Computed values

Task: estimate the r²SCAN result for Pa4PSe2S (P2/m, #10).
Answer: shortest Pa–S distance 2.74 Å, shortest Pa–P distance 2.75 Å and shortest Pa–Se distance 2.92 Å

Q: What does r²SCAN give for Ba3Au4Si4 (C2/m, #12)?
A: The shortest Si–Si distance is 2.38 Å, the shortest Au–Si distance is 2.55 Å and the shortest Ba–Au distance is 3.40 Å.

Q: What does r²SCAN give for Ta5Nb4Ir (P4/mmm, #123)?
A: The shortest Ta–Ir distance is 2.79 Å and the shortest Ta–Nb distance is 2.83 Å.

Task: estimate the r2SCAN+rVV10 result for FrCdSbTe3 (P21/m, #11).
Answer: shortest Cd–Te distance 2.83 Å, shortest Sb–Te distance 2.85 Å and shortest Fr–Te distance 3.89 Å

Q: What does r2SCAN+rVV10 give for C6H6ClN3 (P21/c, #14)?
A: The shortest H–N distance is 1.01 Å, the shortest C–H distance is 1.08 Å, the shortest C–N distance is 1.16 Å, the shortest C–C distance is 1.36 Å and the shortest H–Cl distance is 2.07 Å.

Q: What does r²SCAN give for Sc5As2Se2 (Cmce, #64)?
A: The shortest Sc–As distance is 2.70 Å and the shortest Sc–Se distance is 2.71 Å.

Task: estimate the r²SCAN result for Ba2In7Sn (P-4m2).
Answer: shortest In–In distance 2.83 Å, shortest In–Sn distance 2.98 Å and shortest Ba–In distance 3.87 Å

Q: What does r2SCAN+U give for BaMnV2O8 (C2/m)?
A: The shortest V–O distance is 1.66 Å, the shortest Mn–O distance is 1.86 Å and the shortest Ba–O distance is 2.74 Å.

Task: estimate the r²SCAN result for Yb2AmTaO6 (P21/c, #14).
Answer: shortest Ta–O distance 1.98 Å, shortest Yb–O distance 2.28 Å and shortest Am–O distance 2.32 Å

Task: estimate the r²SCAN result for ScVFe4 (F-43m, #216).
Answer: shortest Fe–Fe distance 2.44 Å, shortest Sc–Fe distance 2.87 Å and shortest V–Fe distance 2.87 Å

Task: estimate the r²SCAN result for UPtIn (P-62m, #189).
Answer: shortest Pt–In distance 2.78 Å and shortest U–Pt distance 3.06 Å

Task: estimate the r²SCAN result for SrAu2InAl (P4/nmm).
Answer: shortest Au–Al distance 2.52 Å, shortest Au–In distance 2.86 Å and shortest Sr–Au distance 3.43 Å

Task: estimate the r2SCAN+U result for KTl4Np3O12 (I4/mmm, #139).
Answer: shortest Np–O distance 1.84 Å, shortest K–O distance 2.54 Å and shortest Tl–O distance 3.10 Å

Q: What does r²SCAN give for Sr3MgPt8 (R3m, #160)?
A: The shortest Pt–Pt distance is 2.68 Å, the shortest Mg–Pt distance is 3.09 Å and the shortest Sr–Pt distance is 3.11 Å.

Q: What does r²SCAN give for FePtSb4 (P2/m)?
A: The shortest Fe–Sb distance is 2.53 Å and the shortest Pt–Sb distance is 2.68 Å.

Task: estimate the r2SCAN+U result for Mg3NpO6 (R-3, #148).
Answer: shortest Mg–O distance 2.02 Å and shortest Np–O distance 2.05 Å

Task: estimate the r²SCAN result for MgZr5 (P-62m).
Answer: shortest Zr–Zr distance 3.14 Å and shortest Mg–Zr distance 3.16 Å

Q: What does r²SCAN give for Ca2BiSbO6 (P21/m)?
A: The shortest Sb–O distance is 1.97 Å, the shortest Bi–O distance is 2.22 Å and the shortest Ca–O distance is 2.23 Å.

Q: What does r²SCAN give for Ce2BiON (I-4m2, #119)?
A: The shortest Ce–N distance is 2.30 Å, the shortest Ce–O distance is 2.30 Å and the shortest Ce–Bi distance is 3.58 Å.

Q: What does r2SCAN+rVV10 give for C6H8Cl2CuN4 (P-1)?
A: The shortest N–H distance is 1.02 Å, the shortest C–H distance is 1.07 Å, the shortest C–N distance is 1.33 Å, the shortest Cu–N distance is 1.95 Å, the shortest H–Cl distance is 2.32 Å and the shortest Cu–Cl distance is 2.35 Å.

Task: estimate the r²SCAN result for Hf6IrSn2 (P-62m, #189).
Answer: shortest Hf–Ir distance 2.65 Å and shortest Hf–Sn distance 3.00 Å

Task: estimate the r²SCAN result for MnPd12In3 (P4/mmm, #123).
Answer: shortest Mn–Pd distance 2.74 Å, shortest Pd–Pd distance 2.74 Å and shortest Pd–In distance 2.81 Å

Task: estimate the r²SCAN result for Nb2IrB2 (P4/mbm).
Answer: shortest B–B distance 1.87 Å, shortest Ir–B distance 2.30 Å and shortest Nb–B distance 2.49 Å

Task: estimate the r²SCAN result for AgHf4S8 (R-3m, #166).
Answer: shortest Hf–S distance 2.55 Å and shortest Ag–S distance 2.77 Å